First-principles data

- AlB2-type YSi2 (10-11) surface, film 7.8 angstroms in thickness: r²SCAN+SOC (remark: doubtful: it includes the strain energy of another functional's geometry) surface energy σ 0.61 J/m²
- Ca4O3F2 (C2/m), S_{O} (6-fold site), 1 out of 9: DFT-r2SCAN ΔE_sub 2.57 eV